Computed values

neutral complex [WO2(C2H4O2)2(OH)2] in water, distorted octahedral, singlet, ligand bound by 2 carboxyl O, protonated at carboxyl O ×2; ligand, in any protonation state: acetate | ωB97M-V/SMD//B3LYP-D4 with no outer waters | intrinsic atomic orbital charge on W: 2.06 e | mean intrinsic atomic orbital charge per acetate ligand: 0.05 e | mean intrinsic atomic orbital charge per hydroxide ligand: -0.39 e | mean intrinsic atomic orbital charge per oxo ligand: -0.69 e | intrinsic atomic orbital charge on the most positive H: 0.422 e
aqueous [WOCl(OH)2(H2O)2], distorted octahedral, doublet | ωB97M-V/SMD//B3LYP-D4 with no outer waters | intrinsic atomic orbital charge on W: 1.80 e | intrinsic atomic orbital charge on the Cl ligand: -0.56 e | mean intrinsic atomic orbital charge per water ligand: 0.17 e | mean intrinsic atomic orbital charge per hydroxide ligand: -0.45 e | intrinsic atomic orbital charge on the oxo ligand: -0.67 e | intrinsic atomic orbital charge on the most positive H: 0.448 e
neutral complex [WO(O2)2(H2O)2] in water, distorted pentagonal bipyramidal, singlet, ligand bound by 4 O; ligand, in any protonation state: peroxide | ωB97M-V/SMD//B3LYP-D4 with no outer waters | intrinsic atomic orbital charge on W: 2.06 e | mean intrinsic atomic orbital charge per O2 ligand: -0.91 e | mean intrinsic atomic orbital charge per water ligand: 0.20 e | intrinsic atomic orbital charge on the oxo ligand: -0.63 e | intrinsic atomic orbital charge on the most positive H: 0.463 e
aqueous [WO2(C2H3O2)2(OH)2]²⁻, distorted octahedral, singlet, ligand bound by 2 carboxyl O; ligand, in any protonation state: acetate | ωB97M-V/SMD//B3LYP-D4 with no outer waters | intrinsic atomic orbital charge on W: 2.04 e | mean intrinsic atomic orbital charge per acetate ligand: -0.74 e | mean intrinsic atomic orbital charge per oxo ligand: -0.78 e | mean intrinsic atomic orbital charge per hydroxide ligand: -0.49 e | intrinsic atomic orbital charge on the most positive H: 0.393 e
neutral complex [WO2(C6H5O3)(OH)(H2O)] in water, distorted octahedral, singlet, ligand bound by 1 carbonyl O and 1 phenolic O; ligand, in any protonation state: maltolate | ωB97M-V/SMD//B3LYP-D4 with no outer waters | intrinsic atomic orbital charge on W: 2.05 e | intrinsic atomic orbital charge on the maltolate ligand: -0.32 e | intrinsic atomic orbital charge on the hydroxide ligand: -0.40 e | mean intrinsic atomic orbital charge per oxo ligand: -0.73 e | intrinsic atomic orbital charge on the water ligand: 0.12 e | intrinsic atomic orbital charge on the most positive H: 0.431 e
aqueous [WO2(C2H4NO2)(OH)(H2O)], distorted octahedral, singlet, ligand bound by 1 amine N and 1 carboxyl O; ligand, in any protonation state: glycinate | ωB97M-V/SMD//B3LYP-D4 with no outer waters | intrinsic atomic orbital charge on W: 2.04 e | intrinsic atomic orbital charge on the glycinate ligand: -0.38 e | intrinsic atomic orbital charge on the water ligand: 0.14 e | mean intrinsic atomic orbital charge per oxo ligand: -0.71 e | intrinsic atomic orbital charge on the hydroxide ligand: -0.39 e | intrinsic atomic orbital charge on the most positive H: 0.436 e
[WOF5(OH)]²⁻ in aqueous solution, pentagonal dipyramidal, spin singlet | ωB97M-V/SMD//B3LYP-D4 with no outer waters | intrinsic atomic orbital charge on W: 2.30 e | mean intrinsic atomic orbital charge per F ligand: -0.62 e | intrinsic atomic orbital charge on the hydroxide ligand: -0.50 e | intrinsic atomic orbital charge on the oxo ligand: -0.70 e | intrinsic atomic orbital charge on the most positive H: 0.383 e
neutral complex [WO(HO2)(H2O2)(O2)(OH)] in water, roughly pentagonal bipyramidal, singlet, ligand bound by 3 O and 2 OH, protonated at O and coordinated O ×2; ligand, in any protonation state: peroxide | ωB97M-V/SMD//B3LYP-D4 with no outer waters | intrinsic atomic orbital charge on W: 2.09 e | intrinsic atomic orbital charge on the H2O2 ligand: 0.15 e | intrinsic atomic orbital charge on the HO2 ligand: -0.36 e | intrinsic atomic orbital charge on the O2 ligand: -0.88 e | intrinsic atomic orbital charge on the oxo ligand: -0.60 e | intrinsic atomic orbital charge on the hydroxide ligand: -0.39 e
neutral complex [WO2(C2HO4)(C2H2O4)(OH)(H2O)] in water, distorted octahedral, singlet, ligand bound by 2 carboxyl O, protonated at carboxyl O ×3; ligand, in any protonation state: oxalate | ωB97M-V/SMD//B3LYP-D4 with no outer waters | intrinsic atomic orbital charge on W: 2.07 e | intrinsic atomic orbital charge on the C2H2O4 ligand: 0.03 e | intrinsic atomic orbital charge on the C2HO4 ligand: -0.56 e | intrinsic atomic orbital charge on the water ligand: 0.13 e | mean intrinsic atomic orbital charge per oxo ligand: -0.66 e | intrinsic atomic orbital charge on the hydroxide ligand: -0.35 e
aqueous [WO2Cl(OH)2(H2O)]⁻, distorted octahedral, singlet | ωB97M-V/SMD//B3LYP-D4 with no outer waters | intrinsic atomic orbital charge on W: 1.99 e | intrinsic atomic orbital charge on the Cl ligand: -0.70 e | mean intrinsic atomic orbital charge per oxo ligand: -0.74 e | intrinsic atomic orbital charge on the water ligand: 0.10 e | mean intrinsic atomic orbital charge per hydroxide ligand: -0.46 e | intrinsic atomic orbital charge on the most positive H: 0.427 e
monoanion [WO2(C4H4O6)(OH)]⁻ in water solution, distorted octahedral, singlet, ligand bound by 1 alcohol O and 2 carboxyl O, protonated at alcohol O and carboxyl O; ligand, in any protonation state: L-tartrate | ωB97M-V/SMD//B3LYP-D4 with no outer waters | intrinsic atomic orbital charge on W: 2.04 e | intrinsic atomic orbital charge on the L-tartrate ligand: -1.12 e | intrinsic atomic orbital charge on the hydroxide ligand: -0.42 e | mean intrinsic atomic orbital charge per oxo ligand: -0.75 e | intrinsic atomic orbital charge on the most positive H: 0.436 e
aqueous [WOF3(OH)(H2O)], distorted octahedral, singlet | ωB97M-V/SMD//B3LYP-D4 with no outer waters | intrinsic atomic orbital charge on W: 2.28 e | mean intrinsic atomic orbital charge per F ligand: -0.53 e | intrinsic atomic orbital charge on the oxo ligand: -0.56 e | intrinsic atomic orbital charge on the hydroxide ligand: -0.29 e | intrinsic atomic orbital charge on the water ligand: 0.15 e | intrinsic atomic orbital charge on the most positive H: 0.443 e